{"formula": "HfZrO4", "sg": "Pc", "case": "Al on Zr's site next to W on Hf's site, polar orthorhombic phase, Hf and Zr in alternate (001) planes, charge +2, spin 1/2, about C1 symmetry, nucleus: Zr with 7 O at 2.05 to 2.53 Å, 2.53 Å from the atom with the most spin", "xc": "HSE", "remark": "the isotropic part is numerically unsure by about 3 MHz; the isotropic part lacks core polarization", "smallest-magnitude principal value of the ⁹¹Zr hyperfine tensor [MHz]": 2.68, "intermediate-magnitude principal value of the ⁹¹Zr hyperfine tensor [MHz]": 4.73, "A(⁹¹Zr) principal value (largest in magnitude) [MHz]": 4.89}
{"formula": "zircon (ZrSiO₄)", "case": "oxygen divacancy, charge -1, spin 1/2, about C2 symmetry, nucleus: Zr with 6 O at 2.23 to 2.32 Å, with the most spin", "xc": "HSE", "remark": "hardly checked against measurements for such a metal; this charge is never the stable one; much of the isotropic part may be the PAW potential's error; the isotropic part is numerically unsure by about 3 MHz; the orbital term is left out, and may be large; the isotropic part lacks core polarization", "smallest-magnitude principal value of the ⁹¹Zr hyperfine tensor [MHz]": 97.5, "intermediate-magnitude principal value of the ⁹¹Zr hyperfine tensor [MHz]": 106, "A(⁹¹Zr) principal value (largest in magnitude) [MHz]": 172}
{"formula": "baddeleyite (ZrO₂)", "case": "pair made of carbon on the oxygen site and tantalum on the zirconium site, charge 0, spin 1/2, on the O site with 4 Zr at a mean 2.21 Å, about C1 symmetry, nucleus: Zr with 6 O at 2.04 to 2.31 Å and 1 C at 2.25 Å, 2.25 Å from the atom with the most spin", "xc": "HSE", "remark": "hardly checked against measurements for such a metal; this charge is never the stable one; the isotropic part is numerically unsure by about 3 MHz; the isotropic part lacks core polarization", "smallest-magnitude principal value of the ⁹¹Zr hyperfine tensor [MHz]": -20.3, "intermediate-magnitude principal value of the ⁹¹Zr hyperfine tensor [MHz]": -23.1, "A(⁹¹Zr) principal value (largest in magnitude) [MHz]": -39.9}
{"formula": "monoclinic HfO₂", "sg": "P2₁/c", "case": "pair made of niobium on the hafnium site and zirconium on the hafnium site, charge -1, spin 1, about C1 symmetry, nucleus: Zr with 7 O at 1.99 to 2.28 Å, part of the defect, 3.92 Å from the atom with the most spin", "xc": "HSE", "remark": "hardly checked against measurements for such a metal; the isotropic part is numerically unsure by about 3 MHz; the isotropic part lacks core polarization", "smallest-magnitude principal value of the ⁹¹Zr hyperfine tensor [MHz]": 0.96, "intermediate-magnitude principal value of the ⁹¹Zr hyperfine tensor [MHz]": 1.18, "A(⁹¹Zr) principal value (largest in magnitude) [MHz]": 2.25}